Calculations on Zr5MoN6 in P-6m2, #187 with DFT-r2SCAN yield a calculated band gap of 0.00 eV.